Calculated properties

r2SCAN predicts that IrPd2Pt (space group P4mm) has a mean Ir Bader volume of 14.9 Å³, a mean Pd Bader volume of 14.5 Å³ and a mean Pt Bader volume of 15.4 Å³.
r2SCAN+U gives lithium manganese oxide (space group C2/m) a mean Li Bader volume of 3.2 Å³, a mean Mn Bader volume of 7.3 Å³ and a mean O Bader volume of 13.2 Å³.
r2SCAN+rVV10 predicts that C19H14N2 (space group P-1) has a mean C Bader volume of 10.7 Å³, a mean H Bader volume of 6.4 Å³ and a mean N Bader volume of 19.5 Å³.
r2SCAN+rVV10 predicts that Rb3Y2CrSe6 (space group C2/m) has a mean Rb Bader volume of 27.6 Å³, a mean Y Bader volume of 15.2 Å³, a mean Cr Bader volume of 11.6 Å³ and a mean Se Bader volume of 35.8 Å³.